HSE predicts that tetragonal Li3BiSe4 in I-42m has a calculated smallest direct gap of 1.508 eV and a median optical transition energy E_med of 4.795 eV.
vdW-DF-cx gives monoclinic ordered Sn1.5SiGe0.5N4 in Cm (at 10 GPa) a calculated smallest direct gap of 1.332 eV.
CAM-B3LYP predicts that Mg2CdS2Te in Cmc21 has a calculated smallest direct gap of 5.852 eV.
r²SCAN predicts that monoclinic SnSeO5 in C2/c (at 3 GPa) has a calculated smallest direct gap of 2.593 eV.